| formula | symmetry | system | functional | remark | result |
|---|---|---|---|---|---|
| lone H ad-atom on Mo(110) | - | - | transition-state theory on r2SCAN+rVV10 | this method missed its lab check on barriers; only a scale, as the barrier is under 3 kT | k_hop per path along the easiest direction (T = 250 °C) 1.4e+12 s⁻¹; k_hop per path along the easiest direction (T = 400 °C) 2.4e+12 s⁻¹ |
| gas-phase reaction MoCl4(NH2) → MoCl3(NH2) + Cl | - | - | ωB97M-V//PBE0-D3(BJ) | - | bond dissociation enthalpy at 298 K 229.4 kJ mol⁻¹; ΔG (298 K, 1 bar) 183 kJ mol⁻¹; ΔG (500 K, 1 bar) 152 kJ mol⁻¹; ΔG (700 K, 1 bar) 121 kJ mol⁻¹ |
| gaseous W(OH)3 | - | name: trihydroxotungsten | B2GP-PLYP-D3(BJ)//ωB97X-D3(BJ) | a ground state's spin is unsure | ΔEel(quartet → doublet) 0.01 eV |
| gaseous OsOCl⁻ | - | singlet, anion of: chlorooxoosmium | ωB97M-V//ωB97X-D3(BJ) | spin-contaminated | singlet–triplet electronic energy gap (ET − ES) 0.22 eV; quintet-state electronic energy relative to the singlet state 0.43 eV |
| atomic I adlayer on Si-terminated C49-TiSi2(021) (a < c < b) | - | 1.36 nm² cell | rev-vdW-DF2 | - | electron work function at a surface coverage of 0.7 nm⁻² 4.79 eV; mean Bader partial charge summed over each adsorbate, at 0.7 adsorbates per square nanometer -0.43 e; electron work function at a surface coverage of 1.5 nm⁻² 4.64 eV; mean Bader partial charge summed over each adsorbate, at 1.5 adsorbates per square nanometer -0.43 e; electron work function at a surface coverage of 2.2 nm⁻² 4.51 eV; mean Bader partial charge summed over each adsorbate, at 2.2 adsorbates per square nanometer -0.43 e |
| gas-phase abstraction Ru(Me-amd)2(CO)2 + H → Ru(CH3NC(CH2)NCH3)(Me-amd)(CO)2 + H2 | - | Me-amd: N,N'-dimethylacetamidinate | transition-state theory with Eckart tunneling on PBE0-D3(BJ)//ωB97X-D3(BJ) | not checked against measurements | log10 rate constant (cm3 molecule-1 s-1, 100 °C, high-P limit) -13.5; log10 rate constant (cm3 molecule-1 s-1, 200 °C, high-P limit) -13.0; log10 rate constant (cm3 molecule-1 s-1, 300 °C, high-P limit) -12.7; log10 rate constant (cm3 molecule-1 s-1, 400 °C, high-P limit) -12.4 |
| surface obtained by adding 11.2 Cl atoms per nm² to the bare (100) face of TiN | - | recoil ejection of Cl from the surface, kick along the outward normal to the Cl atom, which has 1 Cl-Ti bond to the surface and is outermost, 0.71 nm² cell at 0 K | r2SCAN molecular dynamics | not checked against measurements; the fragment may still share charge with the slab where its flight was stopped | estimated outward kinetic energy of the ejected Cl atom after a recoil of 3.312 eV 0.01 eV |
| reaction Ru(dmbd)(CO)2* → Ru(CO)2* + dmbd* on Al-terminated RuAl(100) | - | dmbd: 2,3-dimethylbutadiene | harmonic transition-state theory on rev-vdW-DF2 | this method missed its lab check on barriers; the saddle is mainly another motion than the bond's breaking | decadic logarithm of the forward rate coefficient in s⁻¹ at 200 °C 4.6; decadic logarithm of the forward rate coefficient in s⁻¹ at 300 °C 6.0; decadic logarithm of the forward rate coefficient in s⁻¹ at 400 °C 7.0; log₁₀(k_−1/s⁻¹), reverse step, per site with θ = 1 for each reacting adsorbate, T = 300 °C -0.8 |
| ZrO2 + 3.12 at.% Ba (cation basis), orthorhombic Pbca, antipolar, with 1.56% of O sites empty to balance the dopant charge | - | clamped to the polar phase's (111) plane at 0% biaxial strain, in its own lowest orientation, one quasi-random Zr31BaO63 cell | HSE06 on r2SCAN+rVV10 geometries | not checked against measurements | highest occupied level relative to that of the polar Pca2_1 film, aligned at the anions -0.10 eV; conduction band minimum relative to that of the polar Pca21 film (aligned at the anions) -0.05 eV |
| bare Co(0001) | - | N atom (in H5NSi3; bonded to 3 Si, and to Co of the surface) of reacted trisilylamine (split into H8NSi3 (on Co) and H (on Co)), coverage 1.19 per nm² | RPBE ΔSCF on r2SCAN+rVV10 geometries | its lab check passed, but had no case like this; other products may be lower | EB(N 1s) (EF = 0, calibrated to one experimental line) 397.24 eV |
| S diffusion in the fcc Cu matrix, away from grain boundaries | - | - | r²SCAN | this method missed its lab check | migration energy of the S–vacancy pair on Cu sites 0.74 eV |
| parallel bilayer of BN in Ab Ab stacking | - | under a vertical pressure of 2 GPa, sites lettered from the bottom, anions in capitals | rev-vdW-DF2 | not checked against measurements; sensitive to the choice of valence shells | energy (enthalpy) relative to Ab Bc stacking 43.96 meV per unit cell; interlayer spacing d (between the facing atomic planes) 3.384 Å |
| hydroxyl-covered (0001) face of alpha-Al2O3 bearing 15.3 bridged OH groups per square nanometre | - | Mo atom (in F4Mo; bonded to 4 F, and to 3 O of the surface) of the adsorbed product of the step O-H* + O-MoF5* → (O)2MoF4* + HF (earlier: MoF6 binds at O-H and loses F as HF), coverage 0.73 per nm² | r2SCAN ΔSCF on r2SCAN+rVV10 geometries | its lab check passed, but had no case like this; its calibration, in a metal, may not carry over; the product may have lower forms; less sure, as electrons probably drifted into a level that the hole pulls down; functionals disagree widely; less sure for a transition metal in a compound | Mo 3d5/2 XPS peak position on a binding-energy scale zeroed at the adsorbate-free surface's vacuum level and calibrated with one measured line 237.82 eV |
| reaction Ir(acac)(CO)* → Ir(acac)* + CO* on Si-terminated IrSi(011) (axes b < a < c) | - | acac: acetylacetonate | harmonic transition-state theory on optB88-vdW//rev-vdW-DF2 | the same calculation in rev-vdW-DF2 missed its lab check on barriers; the barrier may be far too high, as the path may not begin at the reactant's lowest pose | decadic logarithm of the forward rate coefficient in s⁻¹ at 200 °C -3.6; decadic logarithm of the forward rate coefficient in s⁻¹ at 300 °C -0.4; decadic logarithm of the forward rate coefficient in s⁻¹ at 400 °C 1.8; log₁₀(k_−1/s⁻¹), reverse step, per site with θ = 1 for each reacting adsorbate, T = 300 °C 5.8 |
| formation of a rearranged CF3CH2⁺ ion via e⁻ + CF3CH2I → CF3CH2⁺ + I + 2e⁻ in the gas phase | - | parent molecule: 1,1,1-trifluoro-2-iodoethane | B2GP-PLYP-D3(BJ)//ωB97X-D3(BJ) | this method's mean absolute error is over its lab check's limit | thermochemical onset at 0 K 11.23 eV |
| aqueous conversion of [Pb(C6H5N3)(H2O)4]²⁺ (roughly square pyramidal, singlet, ligand bound by 1 ring N, protonated at ring N) to [Pb(C6H5N3)(H2O)3]²⁺ (seesaw, singlet, ligand bound by 1 ring N, protonated at ring N) | - | balanced by liquid water; ligand, in any protonation state: benzotriazole | PBE0-D3(BJ)/SMD//B3LYP-D4 with no outer waters | not checked against measurements | standard ΔG at 25 °C 0.7 kJ mol⁻¹ |
| C-type yttrium sesquioxide | - | interstitial H atom, charge 0, spin 1/2, about C3 symmetry, nucleus: Y with 6 O at 2.27 to 2.29 Å, 4.38 Å from the atom with the most spin, mean of 3 alike | DD-PBE0 on HSE06 geometries | this charge is never the stable one; the isotropic part lacks core polarization | isotropic hyperfine constant a of yttrium-89 -2.76 MHz; ⁸⁹Y dipolar hyperfine coupling constant T (A∥ = A_iso + 2T) -0.42 MHz |
| aqueous reaction Si(NHSiH3)2(NH2)-NH2 + OH⁻ (Si–N scission, SiN_x cluster model) | - | 3 further explicit waters, etchant at 1 mol/L, associative path | B3LYP-D4/C-PCM | this method missed its lab check; ωB97M-V's Si-N barriers are far below those from measured etch rates | Gibbs free energy rise ΔG (25 °C, between the two barrier-defining points of ωB97M-V) 69.1 kJ mol⁻¹ |
| amorphous HfO2 with a surface OH density of 6.7 nm⁻² | - | N atom (bonded to 2 C and Hf; one of 2 alike) of intact adsorbed Hf(NMe2)4, coverage 0.84 per nm² | r2SCAN on r2SCAN+rVV10 geometries | one small patch, and a learned potential made the glass; at best metastable, as a reacted form is lower; a bond of the surface opens | N Bader charge (ground state) -1.29 e; Bader charge on N in the core-hole state, including the charge of the hole -1.21 e; extra electrons in the adsorbate's Bader volumes with the core hole relative to the ground state (overestimate of charge transfer) 0.13; range of initial-state N 1s core-level shifts among like atoms (max − min) 0.06 eV |
| ReBiO4 | Cmcm | r2SCAN structure, axes a < c < b | r2SCAN + Boltzmann transport with a constant mean free path | not checked against measurements | transverse Lorentz-force magnetoresistance Δρ/ρ (mean over three axes, B × MFP = 100 T nm) 0.74 %; transverse Lorentz-force magnetoresistance Δρ/ρ (mean over three axes, B × MFP = 1000 T nm) 27 %; longitudinal Lorentz-force magnetoresistance Δρ/ρ0 (three-axis mean, B × mean free path = 100 T nm) 0.68 %; longitudinal Lorentz-force magnetoresistance Δρ/ρ0 (three-axis mean, B × mean free path = 1000 T nm) 11 % |
| wurtzite AlN with In on 8.33% of the cation sites | - | (0001) film at -2% biaxial strain, one quasi-random Al44In4N48 cell | r²SCAN | the same calculation in r2SCAN+rVV10 missed its lab check | thickness-mode electromechanical coupling coefficient kt² 3.2 % |
| CuAl–Cl–CuAl sandwich with C2/m-structure (010) leads and 7.4 interlayer atoms per nm² | - | listed from the bottom up, close-packed rows parallel | RPBE | the same calculation in r2SCAN missed its lab check; an idealized interface; the parted faces rebuild; a small or negative work is unsure; a lower structure may exist | work of separation at the weakest cut -0.07 J/m² |
| amorphous InGaZnO4 generated with a cooling rate of 3 K/ps | - | O atom (bonded to 3 Ga; 3.82 Å from the defect) at interstitial H (charge -1; as H on metal; nearest metals Zn at 1.7 Å, In at 1.8 Å, In at 2.8 Å, Ga at 3.3 Å and Zn at 3.5 Å) | r²SCAN | not checked against measurements; a learned potential made the glass; usually not the lowest form at this charge; without the cell's charged background, about 0.2 eV higher per unit of positive charge; with the core hole its sign may differ | initial-state ΔBE(O 1s) vs. the O mean in the defect-free film 0.50 eV; initial-state ΔBE(O 1s) vs. the same atom without the defect -0.02 eV |
| wolfram | Im-3m | in shear on (112) along [11-1], other stresses relaxed | r²SCAN | - | E_strain at shear strain γ = 21% 290.1 meV/atom; E_strain at shear strain γ = 24.5% 370.8 meV/atom; E_strain at shear strain γ = 28% 457.8 meV/atom |
| cobalt disilicide | Fm-3m | vacancy-mediated migration of W, on Co's site, paired with a vacancy of Co | r²SCAN | not checked against measurements; an upper bound; a lower path may be missing; activation energies built on it missed their lab check | Em (3D) 2.43 eV; highest saddle-point energy for solute jumps, relative to the most stable solute–vacancy pair 1.43 eV |
| lead zirconate titanate 50/50 | R3m | Bi on the Pb site, on the 3a site with 9 O neighbours at a mean 2.77 Å | HSE06 | this charge state isn't settled | dNN(Bi–O) at q = +3 2.16 Å; distance of the Bi atom from the lattice site, charge +3 0.26 Å; dNN(Bi–O) at q = +1 2.16 Å; distance of the Bi atom from the lattice site, charge +1 0.31 Å; dNN(Bi–O) at q = 0 2.20 Å; distance of the Bi atom from the lattice site, charge 0 0.43 Å |
| β-Si3N4(0001) with 6.0 NH2 and 6.0 NH per nm² | - | reaction N-SiH2Cl* + NH2 → N-SiHCl* + NH3 (hydrogen abstraction by a radical; following N-H* + SiH2Cl2 → N-SiH2Cl* + HCl; the grafted Si is bonded to one NH of the surface), 1.50 nm² cell | rev-vdW-DF2//r2SCAN+rVV10 | not checked against measurements | overall reaction energy ΔE (isolated reactants → isolated products) -0.97 eV; reaction energy from isolated reactants to adsorbed products (before desorption) -1.18 eV; energy required to desorb the gaseous product 0.22 eV |
| amorphous In-Ga-Zn oxide (In:Ga:Zn = 3:2:1) | - | O atom (bonded to 2 In and 1 Ga; to 2 In and 2 Ga without the defect; 2.56 Å from the defect) at an O vacancy (charge +2; the missing O was bonded to 4 In; nearest metals In at 2.4 Å, In at 2.6 Å, In at 2.6 Å, In at 2.7 Å and Ga at 3.8 Å) | HSE06 on r2SCAN geometries | such values missed their lab check; a learned potential made the glass | ¹⁷O quadrupole coupling C_Q (eQV_zz/h) 4.97 MHz |
| gas-phase dissociative electron attachment e⁻ + SiMe3(vinyl) → SiMe3 + C2H3⁻ | - | - | r2SCAN-D4//ωB97X-D3(BJ) | not checked against measurements | thermochemical onset at 0 K 3.49 eV |
| amorphous ternary oxide containing indium and zinc in a mole ratio of 5 to 1 | - | In atom (bonded to 5 O; 3.14 Å from the defect) at interstitial H (charge -1; as a hydroxyl; nearest metals In at 2.4 Å, In at 2.6 Å, In at 2.6 Å, In at 2.9 Å and In at 3.0 Å) | r²SCAN | not checked against measurements; a learned potential made the glass; it may ionize in a larger cell; metals trap two of the electrons, and in HSE06 such forms are almost never as stable as charge +1; includes a lasting rearrangement of the glass; without the cell's charged background, about 0.2 eV higher per unit of positive charge; with the core hole its sign may differ | initial-state ΔBE(In 1s) vs. the In mean in the defect-free film 0.09 eV; initial-state ΔBE(In 1s) vs. the same atom without the defect 0.17 eV |
| OH-terminated amorphous SiO2 (4.1 OH nm⁻²) | - | reaction O-H* + Ru(EtCp)(NC4H4) → O-Ru(EtCp)* + pyrrole (Ru(EtCp)(NC4H4) = (ethylcyclopentadienyl)(pyrrolyl)ruthenium) at a full inhibitor layer of acetic acid (bound by AcOH + OH* → C2H3O2* + H2O; 3.4 per nm²), 1.45 nm² cell | rev-vdW-DF2//r2SCAN+rVV10 | not checked against measurements; one patch of a glass that a learned potential made; the separated products may be too high; the slab has a lower form | overall reaction energy, separated reactants to separated products 0.99 eV |
| layered hexagonal GaN alloyed with Sc (50% of the cation sublattice), flat layers imposed | - | clamped to the wurtzite phase's (0001) plane at -3% biaxial strain, one quasi-random Ga24Sc24N48 cell | r2SCAN+rVV10 | - | effective number of nearest neighbors of Ga 3.1; mean bond length of gallium atoms 1.841 Å; effective number of nearest neighbors of Sc 3.8; mean bond length of scandium atoms 2.021 Å; effective number of nearest neighbors of N 3.2; mean bond length of nitrogen atoms 1.912 Å |